Computed values

ZnMg4HgS4Se2 (Cm, No. 8)
functional: r²SCAN
calculated density: 3.779 g cm⁻³
mean nearest-neighbor separation: 2.450 Å
cell parameter a: 21.25 Å
lattice parameter b: 4.066 Å
unit-cell parameter c: 6.604 Å
conventional-cell β: 90.11 degrees

ZrHf5N6 (P-3m1, No. 164), neutral Zr antisite on the Hf site (site 2 of 3), 36-atom cell, from the pure elements
functional: SevenNet-l3i5 (machine-learned potential)
defect formation enthalpy ΔHf: 0.1 eV

(010) M'-type TaYO4 surface, 16.3 Å film
functional: HSE06@PBE
EA: 2.8 eV

(110) Pb2OFCl surface (Cmme, No. 67), 5.3 Å film
functional: GGA-PBE
E_surf: 0.3 J/m^2

In6Se5S (Cm, No. 8), nanosheet, 2 layers
functional: HSE06@PBE
computed energy band gap: 1.7 eV

(111) AcH2 surface (Fm-3m, No. 225), 6.7 Å film
functional: r²SCAN+rVV10
work function Φ: 2.1 eV

Ge2STe (Cm), B substituting for Ge (site 1 of 2), 1 in 18
functional: GGA-PBEsol
substitution energy E_sub: 2.0 eV

α-Sn (Fd-3m), (111) surface, 3.8 Å film, hydrogen-capped
functional: optB88-vdW
computed energy band gap: 0.4 eV
experimental value: bulk Sn (α, Fd-3m): band gap 0.0 eV (0 K)

Ag4ClI3 (P3m1, No. 156)
functional: PBE+D3(BJ)
cell parameter a: 4.401 Å
unit-cell parameter c: 13.99 Å

ZnCd2SSe2 (I-4m2, No. 119)
functional: DFT-LDA
remark: doubtful: it includes the strain energy of another functional's geometry
E_form: -0.6 eV/atom

BiPtSb (R3, No. 146), Si atom occupying a Sb lattice site (site 2 of 2), 1 in 8
functional: PET-OMAD-S (machine-learned potential)
substitution energy E_sub: 0.3 eV

AlScN2 (P-4m2, No. 115)
functional: GGA-PBEsol
computed energy band gap: 2.1 eV

SnSiGe2 (R3m, No. 160), neutral Sn vacancy (site 1 of 2), 32-atom cell, from the pure elements
functional: GGA-PBEsol
remark: doubtful: it includes the strain energy of another functional's geometry
defect formation enthalpy ΔHf: 1.0 eV

GeSb2Se2Te2, I atom occupying a Te lattice site (3-fold site) in a sheet, 1 in 8
functional: HSE
remark: doubtful
total spin magnetic moment of the cell: 0.000 μ_B
largest local spin magnetic moment μ_spin: 0.000 μ_B

Al4N3F3 (C2, No. 5)
functional: GGA-PBE
minimum nearest-neighbour distance: 1.853 Å

IrWO4 (Cmmm, No. 65)
functional: GGA-PBEsol
mean density of states in a window of roughly ±0.4 eV centred on EF: 0.301 states/eV per atom

Zn4CdMgO5Cl (P1, No. 1), close pair
functional: PET-MAD-S 1.6 (machine-learned potential)
energy of the pair relative to the two isolated defects: 1.250 eV

Si3GeSn2 (P3m1, No. 156)
functional: GGA-PBE
cell parameter a: 4.175 Å
unit-cell parameter c: 10.29 Å

In6P3As2Sb (P-4m2), neutral In-on-As antisite, 24-atom cell
functional: GGA-PBEsol
mean outward NN displacement Δr around the defect: 0.121 Å
largest displacement of a host atom: 0.136 Å

Cr3Si (Fm-3m), Mo substituting for Cr (next to 4 Cr and 4 Si), 1 in 24
functional: GGA-PBEsol
cell parameter a: 5.666 Å
avg. dopant–NN distance (8 neighbors): 2.520 Å
change in average atomic volume: 1.440 %

Nb3TaS8 (P2/m, No. 10), neutral S vacancy (site 1 of 4), 24-atom cell, from the pure elements
functional: PBE+D3(BJ)
defect formation enthalpy ΔHf: 3.1 eV

Ga3Al3PSb5 (P3m1), neutral Al vacancy (site 1 of 3), 36-atom cell
functional: DFT-LDA
mean outward NN displacement Δr around the defect: -0.096 Å
largest displacement of a host atom: 0.786 Å

HfSiO4 (Cmmm), neutral O vacancy (next to 2 Si), 24-atom cell
functional: PBE0@PBE
computed max. energy gap near EF: 3.270 eV
computed energy of the lowest unoccupied state relative to the highest occupied state: 1.308 eV
experimental value: undoped HfSiO4 (amorphous): band gap 6.0 eV

SiGe5N8 (I-4)
functional: PET-OMat-S+D3(BJ) (machine-learned potential)
longitudinal wave velocity of the polycrystalline aggregate: 7.996 km s⁻¹
polycrystalline transverse sound velocity: 4.471 km s⁻¹
Debye temperature derived from elastic moduli: 664.2 K

(010) Al5PAs3Sb surface (Cm, No. 8), 8.1 Å film
functional: GGA-PBEsol
computed energy band gap: 1.1 eV

HfZrS4 (C2/m)
functional: r²SCAN+D3(BJ)
cell volume per atom: 22 Å³ per atom

SnInAg6 (P4/mmm, No. 123), As atom occupying a Sn lattice site, 1 in 4
functional: GGA-PBEsol
mean density of states in a window of roughly ±0.4 eV centred on EF: 0.287 states/eV per atom

Sn3HfO8 (C2/m, No. 12), N atom occupying an O lattice site (site 3 of 3), 6.25% N
functional: GGA-PBE
cell parameter a: 9.717 Å
lattice parameter b: 6.502 Å
unit-cell parameter c: 4.857 Å
avg. dopant–NN distance (3 neighbors): 2.131 Å
change in average atomic volume: 0.941 %

VGe2Sb (R3m)
functional: r²SCAN
mean density of states in a window of roughly ±0.2 eV centred on EF: 0.760 states/eV per atom
mean carrier speed at the Fermi energy: 2.463 10⁵ m/s

Sr2N (R-3m)
functional: GGA-PBEsol
E_form: -0.7 eV/atom

(110) TiSnO4 surface (I4_1md, No. 109), 4.7 Å film
functional: GGA-PBE
E_surf: 0.8 J/m^2

CdZrNi2In (Cmmm)
functional: GGA-PBEsol
cell parameter a: 9.520 Å
lattice parameter b: 9.849 Å
unit-cell parameter c: 3.542 Å
calculated density: 8.716 g cm⁻³
mean nearest-neighbor separation: 2.572 Å
mean separation ⟨d⟩ between cadmium and its 6 closest neighbors: 2.716 Å